Simulation summary

At the DFT-r2SCAN level, rhombohedral NiMgPr₂O₆ (space group No. 148) shows a density of 6.82 g/cm³ and an energy above competing phases of -46 meV/atom.

At the r2SCAN+rVV10 level, pyrochlore Pt₂Pr₂O₇ shows a density of 9.11 g/cm³ and an energy above competing phases of -41 meV/atom.